According to r²SCAN+D3(BJ), SnZr2S6 (C2/m, no. 12) has a formation enthalpy of -1.42 eV/atom.

According to r2SCAN, AuPdSb2 (P-3m1, no. 164) has a formation enthalpy of -0.23 eV/atom.

According to LDA, NbWS2Se2 (P3m1, no. 156) (remark: doubtful: it includes the strain energy of another functional's geometry) has a formation enthalpy of -0.91 eV/atom.

According to BLYP, Sn4PbSe5 (R-3m, no. 166) has a formation enthalpy of -0.45 eV/atom.

According to PBEsol, VTi5 (P-62m, no. 189) has a formation enthalpy of 0.07 eV/atom.

At the PET-OMat-S (machine-learned potential) level, Ni2CuMo (I4/mmm, no. 139) shows a formation enthalpy of 0.07 eV/atom.

According to PBEsol, InMg2N (R-3m, no. 166) has a formation enthalpy of -0.50 eV/atom.

At the r2SCAN level, SrCO3 (R3m, no. 160) shows a formation enthalpy of -2.45 eV/atom. Measurements on SrCO3 (Pnma) find a formation enthalpy of -1218.4 kJ/mol, or -2.5255 eV/atom (298 K).

At the MS2 level, Mg2SnGeO6 (R3) (remark: doubtful: it includes the strain energy of another functional's geometry) shows a formation enthalpy of -2.31 eV/atom.

At the LDA level, OsSr2O6 (P-3, no. 147) shows a formation enthalpy of -2.28 eV/atom.

At the LDA level, GaCoFeV (F-43m, no. 216) shows a formation enthalpy of -0.36 eV/atom.

According to PET-OMAD-S (machine-learned potential), Sn6SiGe3 (R3m, no. 160) has a formation enthalpy of 0.06 eV/atom.

According to PET-MAD-S 1.6 (machine-learned potential), Ba2N2Br (C2/c) has a formation enthalpy of -1.42 eV/atom.

At the r²SCAN+SOC level, Zn2Ru2YC (P4/mmm, no. 123) shows a formation enthalpy of -0.35 eV/atom.

At the r2SCAN level, AgKRb4Te2H2 (I4/mmm, no. 139) shows a formation enthalpy of -0.68 eV/atom.

At the PET-OMAD-S (machine-learned potential) level, InB3P2As2 (Cm, no. 8) shows a formation enthalpy of 0.00 eV/atom.

According to LAK, ScBN2 (R3m, no. 160) (remark: doubtful: it includes the strain energy of another functional's geometry) has a formation enthalpy of -0.78 eV/atom.

At the r2SCAN level, Cu8Ge (I4/mmm, no. 139) shows a formation enthalpy of 0.01 eV/atom.

At the WC level, Cu2BeMgF8 (P-1, no. 2) (remark: doubtful: it includes the strain energy of another functional's geometry) shows a formation enthalpy of -2.30 eV/atom.

At the PET-OMat-S (machine-learned potential) level, Zn4SSeTe2 (Amm2, no. 38) shows a formation enthalpy of -0.58 eV/atom.

At the PET-OMat-S (machine-learned potential) level, IrTiSi2 (Pmc21, no. 26) shows a formation enthalpy of -0.51 eV/atom.

According to r²SCAN+D3(BJ)+SOC, Nb4InB2P (P-6m2) has a formation enthalpy of -0.72 eV/atom.

At the PBEsol level, Ga4PAs2Sb (Amm2, no. 38) shows a formation enthalpy of -0.25 eV/atom.

According to MACE-MPA-0 (machine-learned potential), Sn9Si (I-4, no. 82) has a formation enthalpy of 0.04 eV/atom.

At the PBEsol level, PbO2 (Fm-3m, no. 225) shows a formation enthalpy of -0.80 eV/atom. Measurements on PbO2 (tetragonal, P42/mnm) find a formation enthalpy of -276.6 kJ/mol (293 K).

According to LDA, CdZn4Se3Te2 (R3m) (remark: doubtful: it includes the strain energy of another functional's geometry) has a formation enthalpy of -0.48 eV/atom.

At the vdW-DF level, NbW2Ta (F-43m, no. 216) shows a formation enthalpy of -0.07 eV/atom.

At the PET-OMat-S (machine-learned potential) level, CuAgLaCa (F-43m, no. 216) shows a formation enthalpy of -0.22 eV/atom.

At the RPA@r²SCAN level, ZrSe (P63/mmc, no. 194) (remark: doubtful: it includes the strain energy of another functional's geometry) shows a formation enthalpy of -1.47 eV/atom.

At the PBEsol level, Zn4CdS4Se (Imm2, no. 44) shows a formation enthalpy of -0.75 eV/atom.

According to SCAN, V3HfC2N2 (P3m1, no. 156) (remark: doubtful: it includes the strain energy of another functional's geometry) has a formation enthalpy of -0.74 eV/atom.

According to r2SCAN, Hg3Cd2ZnTe6 (P3m1, no. 156) has a formation enthalpy of -0.37 eV/atom.